Computed values

compound; symmetry; system; theory; remark; result
HfSnO4; P-4m2; -; GW (G₀W₀@PBE); -; calculated smallest direct gap 3.391 eV
La4GeSi3; Pmm2; -0.75% biaxial strain in the (001) plane; HISS; -; calculated band-gap energy 0.00 eV
CoNi3Si4; R3; +3% biaxial strain in the (11-20) plane; r²SCAN; -; mean atomic volume 11.3 Å³/atom
Cu4SiGeS6; P1; -; HSE06; -; calculated smallest direct gap 1.633 eV
K2Au; P6/mmm; -; PET-OMAD-S (machine-learned potential); -; mean atomic volume 32.1 Å³/atom
CsSr2BiO5; Immm; on the lattice of RbSr2BiO5; GW (G₀W₀@r2SCAN); -; calculated band-gap energy 3.25 eV
gamma-TiAl; -; +1% uniaxial strain along [001]; TPSS; -; "density of states N(E) averaged over approximately E_F ± 0.2 eV 0.890 states/eV per atom; average Fermi velocity 3.747 10⁵ m/s"
CaCoGe; P4/nmm; at 6 GPa; WC; -; calculated band-gap energy 0.00 eV
SiH3Br; Cmc21; -; PBEsol+D3(BJ); -; formation energy per atom -0.37 eV per atom
D019 Fe3Ga; P63/mmc; spins 120° order; PBEsol; -; nearest-neighbor distance averaged over all atoms 2.471 Å
C4H4GaI3N2; P-1; +1.6% biaxial strain in the (001) plane, other dimensions held; HSE06+D3(BJ); -; calculated band-gap energy 3.35 eV
RbKCdO2; I4mm; -3% biaxial strain in the (001) plane; r²SCAN; -; average electron effective mass 0.72 m0
Sc2Ni2Zn; Immm; -2.25% biaxial strain in the (010) plane; EV93; -; density of states N(E) averaged over approximately E_F ± 0.2 eV 0.658 states/eV per atom
RbCrTeO6; P312; -; HSE06; -; magnetic moment 0.11 Bohr magnetons per atom
Ti5VAg8; Cmmm; -1.2% biaxial strain in the (001) plane; SevenNet-0 (machine-learned potential); not the ground state; mean atomic volume 17.3 Å³/atom
UCoGa5; P4/mmm; +1.5% biaxial strain in the (001) plane; TM; -; density of states N(E) averaged over approximately E_F ± 0.2 eV 0.509 states/eV per atom
CoAu2AgIn; P3m1; -; MACE-MPA-0 (machine-learned potential); -; "Voigt–Reuss–Hill shear modulus 19.45 GPa; Hill Young's modulus E_H 54.44 GPa; c11 118.2 GPa; c12 93.08 GPa; c13 61.10 GPa; c33 146.5 GPa"
BaTeCl6; C2; -; r²SCAN; -; average electron effective mass 0.71 m0
LiZrCoPb; P4222; -; PET-OMat-S (machine-learned potential); -; formation energy per atom -0.09 eV per atom
Pt7Co; I4/mmm; -; PBEsol; not the ground state; mean atomic volume 14.6 Å³/atom
Ni2Pd8Ga; C2/m; spins ferromagnetic; r²SCAN; doubtful: it includes the strain energy of another functional's geometry; formation energy per atom -0.16 eV per atom
MgMnO2; P21/m; +2.25% shear strain between [100] and [010]; HSEsol; -; magnetic moment 0.00 Bohr magnetons per atom
PbTaNbV2O11; R3m; +2% biaxial strain in the (0001) plane; DD-PBE0; -; calculated band-gap energy 4.12 eV
Pb5SnTe6; C2/m; -; WC; -; formation energy per atom -0.37 eV per atom
NpS2; P4/nmm; -; r²SCAN; -; mean atomic volume 20.8 Å³/atom
Zr2Pd2Sn; P4/mbm; -; PBEsol; -; "mass density 9.053 g/cm3; nearest-neighbor distance averaged over all atoms 2.745 Å; lattice parameter along the a axis 7.432 Å; c-axis length 3.414 Å; mean Zr-site bond distance (CN = 6) 2.786 Å"
Ca4Sn3O10; I4/mmm; -; SevenNet-0 (machine-learned potential); -; mean atomic volume 13.7 Å³/atom
HfNbSnS6; P-31c; -; r2SCAN+D3(BJ); -; mean atomic volume 22.0 Å³/atom
Zr3PtGa5; P-62m; -; AM05; -; density of states N(E) averaged over approximately E_F ± 0.2 eV 0.550 states/eV per atom
Ti3C2O; C2/m; -; TM; -; density of states N(E) averaged over approximately E_F ± 0.4 eV 0.341 states/eV per atom
Mn6Si3Ge; R3m; at 12 GPa; PBEsol; -; "lattice parameter along the a axis 4.830 Å; c-axis length 17.48 Å; mass density 6.863 g/cm3; nearest-neighbor distance averaged over all atoms 2.377 Å; d_min(Si–first shell) 2.361 Å; maximum first-shell bond length around silicon 2.452 Å"
La2AgGa; Fm-3m; -; HSE06; -; "c44 28.13 GPa; VRH Poisson's ratio 0.308; longitudinal wave speed c_L in a polycrystal 3.505 km/s; S-wave velocity of the polycrystalline material 1.847 km/s; θ_D from the mean sound velocity 202.6 K"